{"formula": "SbTe5(10-1) slab", "sg": "P2/m", "xc": "r2SCAN+rVV10", "remark": "perhaps lowered by a distortion", "γ_surf [J/m^2]": 0.43}
{"formula": "ordered Ba0.5Sr0.5TiO3(110) slab", "sg": "P4/mmm", "xc": "r2SCAN+rVV10", "γ_surf [J/m^2]": 1.49}
{"formula": "HSb2Zr2(001) slab", "sg": "P-4m2", "xc": "r2SCAN+rVV10", "γ_surf [J/m^2]": 0.46}
{"formula": "Ga2Mn(111) slab", "sg": "P4/mmm", "xc": "DFT (r2SCAN)", "γ_surf [J/m^2]": 1.31}
{"formula": "Be2GeSiP4", "sg": "I-4", "case": "(101) surface", "xc": "DFT (r2SCAN)", "γ_surf [J/m^2]": 1.22}
{"formula": "Ti4TaV", "sg": "C2/m", "case": "(21-1) surface", "xc": "DFT (r2SCAN)", "γ_surf [J/m^2]": 1.98}
{"formula": "Ti3PdZn2", "sg": "P4mm", "case": "(103) surface", "xc": "DFT (r2SCAN)", "γ_surf [J/m^2]": 1.87}
{"formula": "B20 chromium monosilicide(201) slab", "xc": "DFT (r2SCAN)", "γ_surf [J/m^2]": 1.90}
{"formula": "Si3Sr2Zn5(101) slab", "sg": "P4mm", "xc": "DFT (r2SCAN)", "γ_surf [J/m^2]": 1.02}
{"formula": "fresnoite-type O8Rb2V3(100) slab", "xc": "r2SCAN+U", "γ_surf [J/m^2]": 0.63}
{"formula": "Hf14NbO32Zr(10-1) slab", "sg": "P1", "xc": "DFT (r2SCAN)", "γ_surf [J/m^2]": 1.58}
{"formula": "AgCa2Pd2(101) slab", "sg": "Immm", "xc": "DFT (r2SCAN)", "γ_surf [J/m^2]": 0.97}
{"formula": "Th3P4-type Nd3Se4(321) slab", "xc": "r2SCAN+rVV10", "γ_surf [J/m^2]": 0.82}
{"formula": "Au2Mg3Pd3(111) slab", "sg": "Pmmm", "xc": "DFT (r2SCAN)", "γ_surf [J/m^2]": 1.32}
{"formula": "Sn2Y(021) slab", "sg": "Cmcm", "xc": "DFT (r2SCAN)", "γ_surf [J/m^2]": 0.89}
{"formula": "HfZn(211) slab", "sg": "Pm-3m", "xc": "DFT (r2SCAN)", "γ_surf [J/m^2]": 2.06}